{"compound": "cubic Mo (molybdenum)", "space_group": "Im-3m, #229", "system": "pair of substitutional ruthenium (replacing molybdenum) and interstitial oxygen atoms, 108-site cell, d_pair = 4.84 Å, 1 host neighbor in common, CN(O–Mo) = 6", "method": "PBEsol on rescaled r²SCAN geometries", "remark": "not checked against measurements; the interaction reaches far, so further shells and periodic images may matter", "binding energy (positive if they attract) [eV]": 0.237}
{"compound": "cubic Ir (iridium)", "space_group": "Fm-3m, #225", "system": "defect pair of aluminum and off-center fluorine, each replacing one iridium atom,, 108-site supercell, pair separation 1.81 Å, lattice-site separation 2.72 Å, no common host neighbors, F coordinated by 2 Ir", "method": "PBEsol on rescaled r²SCAN geometries", "remark": "the same calculation in r2SCAN missed its lab check on indium's pairs in Cu and Ag; may include binding to the vacancy beside F", "binding energy (positive if they attract) [eV]": 0.883}
{"compound": "one Cs atom on free-standing monolayer 1H-MoSe2 with a vacancy of one Mo and three of its Se neighbours (cut from the upper face)", "method": "rev-vdW-DF2 on r²SCAN+rVV10 geometries", "remark": "the same calculation in r2SCAN+rVV10 missed its lab check", "binding energy (at its deepest site, against the free atom, positive if bound) [eV]": 2.67, "energy relative to the free atom (at the transition state for passing through) [eV]": 1.34, "energy relative to an adatom on the pristine sheet (at its deepest site) [eV]": -1.20, "energy relative to an adatom on the pristine sheet (at the transition state for passing through) [eV]": 2.81}
{"compound": "Cu", "space_group": "Fm-3m", "system": "Ta-Ta pair (Ta on Cu's site), 108-site supercell, 3.57 Å apart, on lattice sites 3.57 Å apart, sharing 4 host neighbours", "method": "PBEsol on rescaled r²SCAN geometries", "remark": "the same calculation in r2SCAN missed its lab check on indium's pairs in Cu and Ag; the interaction reaches far, so further shells and periodic images may matter", "binding energy (positive if they attract) [eV]": 0.092}
{"compound": "one Ga atom on free-standing monolayer 1T-PtSe2 with two Se vacancies, one in each face and as close as they can be", "method": "RPBE on r²SCAN+rVV10 geometries", "remark": "the same calculation in r2SCAN+rVV10 missed its lab check; may not be converged", "binding energy (at its deepest site, against the free atom, positive if bound) [eV]": 2.90, "energy relative to the free atom (at the transition state for passing through) [eV]": -2.03, "energy relative to an adatom on the pristine sheet (at its deepest site) [eV]": -1.69, "energy relative to an adatom on the pristine sheet (at the transition state for passing through) [eV]": -0.83}
{"compound": "Ru", "space_group": "P63/mmc", "system": "Si-F pair (Si on Ru's site and F off-centre on a vacant Ru site), 96-site supercell, 2.91 Å apart, on lattice sites 2.71 Å apart, sharing 1 host neighbour, F beside 3 Ru", "method": "DFT-r2SCAN", "remark": "this method missed its lab check on indium's pairs in Cu and Ag; may include binding to the vacancy beside F; the interaction reaches far, so further shells and periodic images may matter", "binding energy (positive if they attract) [eV]": 0.316}
{"compound": "one Re atom on a free-standing trigonal-prismatic (1H) NbS2 monolayer lacking one S atom in the upper face and the S atom directly beneath it", "method": "r²SCAN+rVV10 on rev-vdW-DF2 geometries", "remark": "this method missed its lab check; noisy, as this method makes the sheet falsely magnetic", "binding energy (at its deepest site, against the free atom, positive if bound) [eV]": 6.55, "energy relative to the free atom (at the transition state for passing through) [eV]": -4.23, "energy relative to an adatom on the pristine sheet (at its deepest site) [eV]": -0.57, "energy relative to an adatom on the pristine sheet (at the transition state for passing through) [eV]": 1.74}
{"compound": "one boron atom on free-standing monolayer hexagonal BN with a four-atom pore made by removing one N and its three neighbours", "method": "HSE06-D3(BJ) on r²SCAN+rVV10 geometries", "remark": "barely checked against measurements", "binding energy (at its deepest site, against the free atom, positive if bound) [eV]": 11.39, "energy relative to an adatom on the pristine sheet (at its deepest site) [eV]": -10.80}